First-principles data

crystal & case & method & remark & log10 of the site-normalized net reaction rate in s⁻¹ at 150 °C, with competing channels neglected & log10 of the site-normalized net reaction rate in s⁻¹ at 250 °C, with competing channels neglected & log10 of the site-normalized net reaction rate in s⁻¹ at 350 °C, with competing channels neglected \\
\hline
methylated amorphous SiO$_{2}$ with 2.8 Si-CH$_{3}$/nm² and 1.4 OH/nm² (model of SiOCH) & reaction Ru(tmm)(CO)3 → Ru(tmm)(CO)2* + CO (Ru(tmm)(CO)3 = tricarbonyl(trimethylenemethane)ruthenium) at a full inhibitor layer of (dimethylamino)trimethylsilane (bound by SiMe3(NMe2) + H* → SiC3H9* + C2H7N; 0.7 per nm²), 1.45 nm² periodic slab, gas held at 10 Pa & transition-state theory on r2SCAN+rVV10 & not checked against measurements; one patch of a glass that a learned potential made; the slab may have a lower form; with estimated vibrations & -17.3 & -14.1 & -11.9 \\